Calculated properties

Sn3HfS5Se3 [No. 6], 2D sheet, 2 layers
functional: r²SCAN+D3(BJ)
cleaving energy: 0.3 J m-2

P2WO8 [P-3m1], sheet, 2 layers
functional: r²SCAN+rVV10
cleaving energy: 0.9 J m-2

Cu2Sb2S5 [No. 12], 2D sheet, 1 layer
functional: rVV10
cleaving energy: 0.4 J m-2

MnS6F2 [No. 12], 2D sheet, 1 layer
functional: rVV10
remark: not the ground state
cleaving energy: 0.5 J m-2

Mo2WS4Te2 [No. 8], 2D sheet, 2 layers
functional: r²SCAN+D3(BJ)
cleaving energy: 0.5 J m-2

ordered InSe0.5S0.5 [No. 31], 2D sheet, 3 layers
functional: MACE-MPA-0+D3(BJ) (machine-learned potential)
cleaving energy: 0.3 J m-2

TaHfS3Se [No. 6], 2D sheet, 1 layer
functional: r²SCAN+D3(BJ)
cleaving energy: 0.4 J m-2

Nb2CSe2 [No. 164], 2D sheet, 2 layers
functional: vdW-DF-C09
cleaving energy: 0.4 J m-2

AgSbGa2S5 [P3m1], sheet, 2 layers
functional: rev-vdW-DF2
cleaving energy: 0.3 J m-2

PtNbS2Se2 [No. 6], 2D sheet, 5 layers
functional: rVV10
cleaving energy: 0.5 J m-2

CuGeO3 [No. 12], 2D sheet, 1 layer
functional: MACE-MPA-0+D3(BJ) (machine-learned potential)
remark: not the ground state
cleaving energy: 0.6 J m-2

C3N2H4I [No. 12], 2D sheet, 2 layers
functional: HSE06+D3
cleaving energy: 0.2 J m-2

CoSb2F12 [No. 2], 2D sheet, 1 layer
functional: rVV10
cleaving energy: 0.3 J m-2

ordered Zr0.75Ti0.25Se2 [No. 166], 2D sheet, 1 layer
functional: HSE06+D3
cleaving energy: 0.2 J m-2

Nb3VTe8 [R-3m], sheet, 3 layers
functional: r²SCAN+D3(BJ)
remark: not the ground state
cleaving energy: 0.4 J m-2

Nb3Te2 [No. 139], 2D sheet, 2 layers
functional: r²SCAN+D3(BJ)
cleaving energy: 0.6 J m-2

ordered MoS0.5SeTe0.5 [No. 12], 2D sheet, 1 layer
functional: PET-MAD-S 1.6+D3(BJ) (machine-learned potential)
cleaving energy: 0.4 J m-2

As2O3 [No. 5], 2D sheet, 4 layers
functional: HSE06+D3
cleaving energy: 0.2 J m-2

PtSn2NbS8 [No. 10], 2D sheet, 2 layers
functional: rVV10
cleaving energy: 0.4 J m-2

InSbS4 [No. 10], 2D sheet, 2 layers
functional: rev-vdW-DF2
cleaving energy: 0.3 J m-2

Mo3S2Se3Te [No. 8], 2D sheet, 2 layers
functional: r²SCAN+D3(BJ)
cleaving energy: 0.5 J m-2

ScSe2 [P-1], sheet, 1 layer
functional: HSE06+D3
cleaving energy: 0.3 J m-2

Nb3S4 [No. 164], 2D sheet, 1 layer
functional: rVV10
cleaving energy: 0.5 J m-2

GaInS2Se [No. 36], 2D sheet, 2 layers
functional: HSE06+D3
cleaving energy: 0.2 J m-2